First-principles data

crystal; system; functional; remark; shortest Co-Co distance within the cluster [Å]; shortest distance to a surface F atom [Å]; net Bader charge on the cluster [e]; net Hirshfeld spin moment on the cluster [μB]; adhesion energy against the free cluster frozen in this shape (positive if bound) [eV]
cluster of 4 Co atoms on TiN(111) where the next N layer is replaced in full by F; most stable isomer lying flat on the surface; r2SCAN+rVV10; an idealized termination; 2.28; 2.15; 0.45; 9.5; 0.69